First-principles data

With RPBE//rev-vdW-DF2, we obtain for O atom adsorbed on Ru(10-15) at an O precoverage of 5.9 nm⁻² (surface cell area 1.69 nm²) (remark: the same calculation in rev-vdW-DF2 missed its lab check on clean surfaces; the search may have missed a lower arrangement of the layer; the clean surface's cell may differ in width) a change in E_ads with respect to the pristine surface (positive = less strongly bound) of 0.87 eV. Calculations on atomic H adsorbed on Ir(111) precovered with 1.2 (MeCp) per nm² (surface cell area 1.61 nm²) with r2SCAN+rVV10//rev-vdW-DF2 (remark: the same calculation in rev-vdW-DF2 missed its lab check on clean surfaces; the clean surface's cell may differ in width) yield a change in E_ads with respect to the pristine surface (positive = less strongly bound) of 0.08 eV. Calculations on NH2 adsorbed on the (110) face of molybdenum already covered with 2.3 cyclopentadienyl ligands per square nanometer (surface cell area 1.75 nm²) with optB88-vdW//rev-vdW-DF2 (remark: the same calculation in rev-vdW-DF2 missed its lab check on clean surfaces; the clean surface's cell may differ in width) yield a change in E_ads with respect to the pristine surface (positive = less strongly bound) of 0.12 eV. With r2SCAN+rVV10//rev-vdW-DF2, we obtain for Rh(CH3C(O)CHC(CH2)O)(C2H4)2 adsorbed on Rh(111) precovered with 15.9 Si per nm² (surface cell area 1.57 nm²) (remark: the same calculation in rev-vdW-DF2 missed its lab check on clean surfaces; the slab's lower magnetic state isn't used; it binds differently on the clean surface) a change in E_ads with respect to the pristine surface (positive = less strongly bound) of 0.17 eV. With r2SCAN+rVV10//rev-vdW-DF2, we obtain for SiH4 on the Ni/Si-terminated (111) facet of NiSi after preadsorption of 1.9 Cp rings per nm² (surface cell area 1.54 nm²) (remark: the same calculation in rev-vdW-DF2 missed its lab check on clean surfaces; the clean surface's cell may differ in width) a change in E_ads with respect to the pristine surface (positive = less strongly bound) of 0.04 eV. With optB88-vdW//rev-vdW-DF2, we obtain for Al(CH3)3 adsorbed on Al-terminated θ-CuAl2(001) precovered with 8.2 Cl per nm² (1.46 nm² cell) (remark: the same calculation in rev-vdW-DF2 missed its lab check on clean surfaces; the surface itself rearranges; it binds differently on the clean surface) a change in E_ads with respect to the pristine surface (positive = less strongly bound) of 0.18 eV. With optB88-vdW//rev-vdW-DF2, we obtain for Si2H6 adsorbed on the Br-precovered Si-terminated C54-TiSi2(111) surface (8.8 Br/nm²) (surface cell area 1.36 nm²) (remark: the same calculation in rev-vdW-DF2 missed its lab check on clean surfaces; the surface itself rearranges; an adsorbed state may be short-lived; the layer has a lower arrangement that the search missed; may include a further rebuilding of the surface; the layer is metastable; it binds differently on the clean surface) a change in E_ads with respect to the pristine surface (positive = less strongly bound) of 0.08 eV. Calculations on Al(CH3)2 adsorbed on Al/Ni-terminated NiAl(110) precovered with 2.4 (Cp) per nm² (1.64 nm² cell) with rev-vdW-DF2 (remark: this method missed its lab check on clean surfaces; the search may have missed a lower arrangement of the layer; the clean surface's cell may differ in width) yield a change in E_ads with respect to the pristine surface (positive = less strongly bound) of 0.04 eV.